Simulation summary

## Er₃Si₅/Si(001) interface, with N segregation
r²SCAN results
interfacial energy γ: 0.53 J/m²

## 2L-SrB₂Se₆
r²SCAN+rVV10 results
remark: this method failed a lab check: work of separation
work of separation W_sep: 0.435 J/m²

## amorphous Ti1O1.45N0.36 on GaAs
dielectric-dependent PBE0 results
remark: a learned potential made the glass; this method failed its lab check
calculated forbidden gap width of the dielectric: 3.437 eV

## BaAg₅(0001)/AlInP₂(100) [zincblende (110)]
r²SCAN+rVV10 results
remark: this method failed a lab check: work of separation
W_sep: 1.23 J/m²

## Cu₂CdSnTe₄(101)/GdVO₄(100)
r²SCAN+rVV10 results
W_sep: 0.39 J/m²
closest atomic contact across the interface: 2.18 angstrom
interface dipole barrier: 0.38 eV

## ZrB₂(11-20)/LaInO₃(110) interface
r²SCAN+rVV10 with HSE06 band edges results
remark: this method failed a lab check: a barrier's change between two metals on one substrate
electron Schottky barrier: 1.01 eV
hole Schottky barrier: 3.34 eV

## B in place of Si at the interface of NiSi(212) on Si(001), 1.69×10¹⁴ per cm²
r²SCAN results
remark: the contact is strongly strained; an idealized interface; this method failed its lab check
energy on the substitutional site in the interior of Si relative to the main interface site: 0.46 eV
ΔE (substituting for Si in Si atomic layer 7, with respect to the main interfacial site): 0.37 eV
substitutional impurity energy in the third atomic plane of silicon, referenced to the principal interface site: 0.01 eV
energy for Si-site substitution in the second atomic layer of Si with respect to the main interfacial site: 0.00 eV
relative energy when substituting for Si in the first Si atomic layer (main interface site = 0): 0.38 eV
dopant energy on the Si sublattice deep inside NiSi, relative to the primary interface site: 0.92 eV

## Ti(0001) coating on rutile-type OsO₂(101)
r²SCAN+rVV10 results
interfacial distance: 0.89 angstrom

## PdSb₂(110)/Cu₂HgGeS₄(110)
r²SCAN+rVV10 results
closest atomic contact across the interface: 2.36 angstrom
interface dipole barrier: -0.97 eV

## MnO(100)/Cu₂MgSiS₄(110)
r²SCAN+rVV10 results
W_sep: 0.80 J/m²
closest atomic contact across the interface: 1.97 angstrom
interface dipole barrier: -0.80 eV

## Fm-3m GeTe(110) on P21/m TiS3(001)
r²SCAN+rVV10 with HSE06 band edges results
valence band offset ΔE_v (positive if lower in the substrate): 0.91 eV
conduction band offset ΔE_c (positive if lower in the substrate): 0.11 eV

## ZnSiAs₂(110) on CuBr(110)
r²SCAN+rVV10 with dielectric-dependent hybrid r²SCAN band edges results
remark: this method missed its lab check
valence band offset ΔE_v (positive if lower in the substrate): 0.72 eV
conduction band offset ΔE_c (positive if lower in the substrate): -0.18 eV

## RhIn/GaP(001) interface
r²SCAN results
interfacial energy γ: 0.88 J/m²

## crystalline Ta3HfN4 on amorphous HfO2
r²SCAN with HSE06 band edges results
remark: a learned potential made the glass; doubtful
hole Schottky barrier: 3.448 eV

## Er3Si5 on Si(111), with segregated O
r²SCAN with HSE06 band edges results
remark: this method failed its lab check; 4f levels left out
electron Schottky barrier: 0.12 eV
hole Schottky barrier: 1.00 eV

## amorphous SiO₂/largely crystalline HfO₂ with a mixed oxide layer of 75% Sr and 25% Ta
r²SCAN with HSE06's opening results
remark: a learned potential made the glass
calculated E_g(slab): 4.779 eV